Simulation summary

Within r2SCAN meta-GGA, V_C^{×} in Ta4AuSiC2 (space group #187) (32-atom cell) is found to have a density of states within about 0.4 eV of the Fermi level of 0.442 states/eV per atom. Within r2SCAN+rVV10+SOC, P_As in chalcopyrite ZnSnAs2 (1 in 16) (remark: doubtful: it includes the strain energy of another functional's geometry) is found to have a substitution energy of -0.01 eV. The (110) surface of Mg2TaPt3 (space group P4/mmm) (8.1 Å film) was studied in DFT (PBEsol), where its work function equals 4.49 eV. Within DFT-LDA, Mo2SeTe3 (space group #6) is found to have a density of states within about 0.2 eV of the Fermi level of 0.314 states/eV per atom. Within PET-OMAD-S (machine-learned potential), MoPt (space group #51) is found to have a volume of 14.9 Å³ per atom. Within HSE06 hybrid DFT, Te_Sn in Sr2SnO4 (space group #138) (1 in 4) is found to have a calculated gap between filled and empty levels of 1.825 eV. Pb2HgO2Cl2 (space group #12) was studied in MACE-MPA-0 (machine-learned potential), where its formation energy equals -1.12 eV per atom. Within HISS, Cd_Al (site 1 of 2) in Ba2AlTaO6 (space group #166) (1 in 4) is found to have a net spin moment of the cell of 1 μB. In experiments on NiSi (Pnma), the formation enthalpy is -83.9 kJ/mol, or -0.435 eV/atom (298 K). NiSi (space group #59) was studied in r2SCAN+rVV10 (remark: doubtful: it includes the strain energy of another functional's geometry), where its formation energy equals -0.44 eV per atom. Within r2SCAN meta-GGA, the (101) face of Rb2TeBr4I2 (space group #87) (12.7 Å film) is found to have an electron affinity of 4.01 eV. La3Te2S (space group #164) was studied in HSE06 hybrid DFT (remark: doubtful: it includes the strain energy of another functional's geometry), where its formation energy equals -1.97 eV per atom. Within DFT (PBEsol), a neutral Te vacancy in UOTe (space group P4/nmm) (24-atom cell, from the pure elements) is found to have a formation energy of 2.14 eV. Within HSE06 hybrid DFT, the (100) face of InMnF3 (space group #40) (8.1 Å film) (remark: not the ground state; doubtful: it includes the strain energy of another functional's geometry) is found to have a surface energy of 0.20 J/m². Within PET-OMat-S+D3(BJ) (machine-learned potential), AlGaSe2 (space group #8) is found to have a formation energy of -0.62 eV per atom. Within r2SCAN meta-GGA, a 2D form of Hf3S3Se2Te is found to have an ionization energy of 5.33 eV. Within r2SCAN meta-GGA, O_F (site 1 of 3) in NiBiF5 (space group #15) (1 in 20) (remark: not the ground state) is found to have a substitution energy of 2.63 eV.